[HSE06 hybrid DFT] Si2CN4 (Aea2), Cr on C's site, with the pure elements as reservoirs (remark: a hybrid suits this metal reservoir poorly; not checked against measurements): formation energy in the -2 charge state with the Fermi level at the valence band maximum = 10.53 eV, formation energy in the -4 charge state with the Fermi level at the valence band maximum = 21.86 eV
[LAK on r2SCAN geometries] amorphous Ga-Zn oxide (Ga:Zn = 1:1), Ga atom (bonded to 4 O at 1.81 to 1.90 Å) (the 2nd highest in coupling of 3 such), defect-free, quenched sample 3 (remark: such values missed their lab check; a learned potential made the glass; the sign means little, as η is near 1): ⁷¹Ga quadrupolar coupling constant C_Q = 15.6 MHz